Simulation summary

compound & case & theory & remark & result \\
\hline
the reaction COH* → OH* + C* on Co/Si-terminated CoSi2(110) & - & RPBE//rev-vdW-DF2 & not checked against measurements & reaction energy (each species adsorbed separately) -0.68 eV \\
H/Si(001)-(2×1) with rebonded SB-type steps & reaction H* + H* → H2(g) (recombinative desorption) at two neighbouring rebonded atoms at a step's foot (Si-H and Si-H), surface supercell of 4.73 nm² & ωB97M-V//r²SCAN+rVV10 & not checked against measurements & reaction energy (to the separated products) 2.73 eV; reaction energy (to the adsorbed products, before desorption) 2.65 eV; desorption energy of the gaseous product 0.08 eV \\
In$_{0.5}$Ga$_{0.5}$As(110) at zero adsorbate coverage & etch step *InF2 + HF(g) → *InF2-F + H (on 1 As) (HF splitting its H-F bond; once the site has reacted with 2 HF), cell area 1.46 nm² & ωB97M-V//r²SCAN+rVV10 & not checked against measurements; the alloy is an ordered stand-in & reaction energy (from the separated reactants to the product) -0.72 eV \\
the reaction CH2CHCHCO* → CHCHCHCO* + H* on Rh(111) & - & r²SCAN+rVV10//rev-vdW-DF2 & not checked against measurements; the slab's lower magnetic state isn't used & reaction energy (each species adsorbed separately) -0.05 eV \\